1. gas-phase dissociation Ge(OH)(hfac) → Ge(OH) + hfac, hfac: hexafluoroacetylacetonato: B2GP-PLYP-D3(BJ)//ωB97X-D3(BJ) (remark: not checked against measurements) energy required to break the bond at T = 0 K 4.42 eV
2. product complex of the gas-phase reaction Ti(N(CH3)2)4 + Si(NH2)4 → Ti(NHSi(NH2)3)(N(CH3)2)3 + HN(CH3)2, singlet; second reactant: a molecular model of an amino group; surface modeled: silicon nitride: ωB97X-D3(BJ) r(Ti–N) of the scissile bond 2.38 angstrom, Mayer bond order of the Ti–N bond broken in the reaction 0.30, r(H–N) of the scissile bond 2.78 angstrom, Mayer bond order of the H–N bond broken in the reaction 0.00, Ti–N distance (bond formed in the reaction) 1.97 angstrom, Mayer bond order for the titanium–nitrogen bond established in the course of the reaction 0.95
3. non-crystalline In–Ga–Zn oxide with [In]:[Ga]:[Zn] = 3:1:1, O atom (of those within 4 Å) whose 1s level changes most at an O vacancy (charge 0): r2SCAN with a full core hole (remark: such values missed their lab check; a learned potential made the glass; some sites may ionize in a larger cell; some sites include a lasting rearrangement of the glass) O K-edge onset shift relative to the same atom without the defect, averaged over 16 sites -0.28 eV, O K-edge XANES onset shift vs. the same atom without the defect (min of 16 sites) -0.79 eV, ΔE_onset (O K-edge XAS, same atom with defect minus without, max over 16 sites) -0.02 eV, 1σ width of the distribution of O K-edge absorption onset shifts over 16 sites 0.24 eV, shift of the onset of the O K-edge absorption (relative to the same atom without the defect, mean over the 3 sites where it's bonded to 3 In) -0.39 eV, mean shift of the O K-edge absorption onset for the 3 sites coordinated by 3 In and 1 Ga, relative to the same atom in the defect-free structure -0.46 eV
4. cluster of 3 Ru atoms on a single layer of 1T-SnS2: r2SCAN+rVV10 (remark: this method missed its lab check; reactions weren't searched for, so a lower one may exist) energy difference E(surface bonds broken) − E(lowest intact form) -4.92 eV
5. an α-In2Se3-type monolayer of In2Se3, at +2% biaxial strain, in a form that is polar, but stacked as AbBaC, on the polar form's lattice: LDA (remark: not checked against measurements) E − E_polar 7.42 meV per 5-atom cell
6. bare Ru(0001) slab, reaction [CH3S]* + HfCp(NMe2)3 → NMe2* + [CH3S]Hf(C5H5)(NMe2)2 (HfCp(NMe2)3 = (cyclopentadienyl)tris(dimethylamido)hafnium) at a full inhibitor layer of methanethiol (bound by MeSH → CH3S* + ½ H2; 6.3 per nm²), less one molecule per cell,, 1.57 nm² cell: rev-vdW-DF2//r2SCAN+rVV10 (remark: not checked against measurements) reaction energy to the adsorbed products, relative to the separated reactants 1.75 eV
7. low-density non-crystalline InGaZnO4 (mass density 4.75 g/cm³), Zn atom (neighbours O at 1.90, 1.99, 2.01 and 2.02 Å; nearest metal In at 2.97 Å; 4.32 Å from the defect) at an O vacancy (charge +1; the missing O was bonded to 1 In and 2 Zn; nearest metals In at 1.9 Å, Zn at 2.4 Å, Zn at 2.7 Å, Ga at 3.2 Å and Ga at 3.4 Å): LAK on r2SCAN geometries (remark: a learned potential made the glass; this form is never the stable one in HSE06) l = 0 component of the spin population in the atom's PAW augmentation sphere 0.005 electrons, on-site p spin magnetisation within the PAW radius 0.002 electrons, d-orbital spin population in the atom's PAW sphere 0.001 electrons
8. the reaction SiI2N(CH3)2* → SiIN(CH3)2* + I* on Si-terminated tetragonal WSi2(112): rev-vdW-DF2 d(Si–I) at the transition state for the bond being cleaved 2.70 angstrom, magnitude of the imaginary vibrational wavenumber at the saddle point, slab kept rigid 9 1/cm, q_ads(TS), net Bader charge -0.46 e, ΔE_ZPE‡ for the forward reaction -0.01 eV
9. wurtzite aluminum nitride, H_i center, net spin 0 μB at charge +1 and 1 μB at charge 0, in a metastable form at charge 0: HISS (remark: one charge is never the lowest (negative U)) configuration-coordinate difference ΔQ between the q = +1 and q = 0 equilibrium geometries 2.64 amu^½ Å, maximum atomic displacement between charge states +1 and 0 0.37 angstrom
10. the reaction Al(Me-amd)(CH3)2* → Al(CH3)2* + Me-amd* on Al/Ir-terminated IrAl(110), Me-amd: N,N'-dimethylacetamidinate: rev-vdW-DF2 (remark: this method puts whole depositions too far uphill) surface reaction energy ΔE, each adsorbate in its own cell -0.05 eV
11. the gas-phase dissociation MgCl(OH)⁺ → Mg(OH) + Cl⁺: ωB97M-V//ωB97X-D3(BJ) (remark: not checked against measurements) 0 K dissociation energy 7.15 eV
12. MoSi2 (molybdenum disilicide) (space group I4/mmm, tetragonal), free-standing 1.17 nm thick (001) film, 9 atomic layers, both faces Si-terminated and cut 1.29 Å above the next Mo layer: RPBE on rescaled r2SCAN geometries N(E_F) 0.201 states/(eV atom)
13. amorphous In-Ga-Zn oxide (In:Ga:Zn = 2:1:2), In atom (neighbours O at 2.13, 2.16, 2.19, 2.25, 2.26 and 2.38 Å; nearest metal Zn at 3.10 Å; 4.49 Å from the defect) at an O vacancy (charge +1; the missing O was bonded to 2 In, 1 Ga and 1 Zn; nearest metals Ga at 1.8 Å, Zn at 1.9 Å, In at 2.7 Å, In at 2.8 Å and Zn at 3.3 Å): r2SCAN (remark: not checked against measurements; a learned potential made the glass; this method's Ga and In couplings were 30 to 70% too small in two measured radicals; the isotropic part lacks core polarization; this form is never the stable one in HSE06) ¹¹⁵In Fermi contact hyperfine coupling 87.3 MHz, principal value of A(¹¹⁵In) with the smallest magnitude 85.8 MHz, principal value of A(¹¹⁵In) with the second-largest magnitude 85.8 MHz, principal hyperfine parameter A_ii of ¹¹⁵In (largest in magnitude) 90.2 MHz
14. peroxide O-O bond arising from self-trapping of holes (net charge +2) in amorphous In-Ga-Zn-O with [In]:[Ga]:[Zn] = 2:1:3, on atoms within a few Å of an O site at the top of the valence band, originally bonded to Ga at 1.98 Å, Zn at 2.02 Å, In at 2.22 Å, In at 2.30 Å: HSE06 (relaxed in HSE06) (remark: a learned potential made the glass; not checked against measurements, and a related check on crystals missed; one site in one model) effective Hubbard correlation energy U of the defect -0.54 eV
15. gas-phase unimolecular decomposition of the TeHI cation to TeH + I⁺: ωB97M-V//ωB97X-D3(BJ) (remark: not checked against measurements) 0 K dissociation energy 3.25 eV
16. amorphous SiO2 surface with an OH density of 4.1 nm⁻², reaction O-H* + Hf(NEtMe)4 → O-Hf(NEtMe)3* + HNEtMe (Hf(NEtMe)4 = tetrakis(ethylmethylamido)hafnium) at a full inhibitor layer of (dimethylamino)trimethylsilane (bound by SiMe3(NMe2) + H* → SiC3H9* + C2H7N; 2.8 per nm²), 1.45 nm² cell: r2SCAN+rVV10 (remark: not checked against measurements; an unconfirmed saddle; one patch of a glass that a learned potential made; the slab has a lower form) transition-state energy relative to the separated reactants 1.04 eV, reaction barrier from the adsorbed state 1.79 eV